formula, space group, system, theory, remark, result
K4Ta3BiO12, Im-3m, "neutral Ta vacancy, 40-atom cell", HISS, -, net magnetic moment of the simulation cell (spin only) 5 μB
RhGa4Al, "I4/mcm, No. 140", "Fe_Al center, 12.5% Fe-doped", DFT-PBEsol, -, average DOS within approximately ±0.4 eV of the Fermi level 0.377 states/eV per atom; spin polarization P close to the Fermi level -3.58 %; net magnetic moment of the simulation cell (spin only) 1.72 μB; maximum local spin moment 2.117 μB
Pb3SnSe3Te, "Amm2, No. 38", "V_Se^{0} center (next to 4 Pb and 2 Sn), 32-atom host supercell, chemical potentials taken from the elemental phases", DFT-r2SCAN, -, formation enthalpy 2.5 eV
LuPtAs, "P6_3/mmc, No. 194", "Au_Pt center, 1-in-12 replacement", MS1, doubtful: it includes the strain energy of another functional's geometry, substitutional energy 0.7 eV
MoSSe, Pnnm, "Br substituting for Se, 1 in 8", TASK, -, net magnetic moment of the simulation cell (spin only) 1.014 μB; maximum local spin moment 0.400 μB
Nb2Cr3Co, "R-3m, No. 166", -, DFT-r2SCAN, -, average DOS within approximately ±0.4 eV of the Fermi level 1.304 states/eV per atom
In2Te, "P-3m1, No. 164", "(0001) slab, 22.1 Å thick film", DFT (LDA), -, average DOS within approximately ±0.2 eV of the Fermi level 0.282 states/eV per atom
cubic Laves phase lanthanum dialuminide, -, "Ge_Al center, 1-in-16 replacement", vdW-DF3-opt1, doubtful: it includes the strain energy of another functional's geometry, substitutional energy -0.2 eV
CuAl4, R-3m, "(10-11) surface, 12.1 Å film", DFT-PBEsol, -, γ_surf 1.1 J m⁻²
MgMnBi2S4Cl2, "C2/m, No. 12", "Cl_i^{0} center, calculated in a cell of 30 atoms", DFT-HSE06, not the ground state, computed largest energy gap near the Fermi level 1.276 eV; computed energy separation between the highest filled and lowest empty states 0.206 eV; net magnetic moment of the simulation cell (spin only) 14 μB; maximum local spin moment 4.531 μB
MgHgZn2S4, "Cm, No. 8", -, vdW-DF-C09, -, directionally averaged hole effective mass (harmonic mean) 0.540 m0
Ge3As2P, "C2/m, No. 12", -, HSE12s, -, computed VBM–CBM gap 1.0 eV
NbRhNi, Amm2, "Ti substituting for Nb (next to 2 Nb, 4 Ni and 6 Rh), 12.5% Ti", DFT-r2SCAN, -, average DOS within approximately ±0.4 eV of the Fermi level 0.658 states/eV per atom
CaCo2BP, "I4mm, No. 107", "(100) slab, 3.6 Å thick film", DFT-HSE06, doubtful: it includes the strain energy of another functional's geometry, γ_surf 2.1 J m⁻²
Pd2CuAl3, "P4/mmm, No. 123", -, DFT-r2SCAN, -, formation enthalpy -0.7 eV per atom
Sc2ZrN3, P-3m1, "(10-10) surface, 5.5 Å film", DFT-r2SCAN, -, γ_surf 2.8 J m⁻²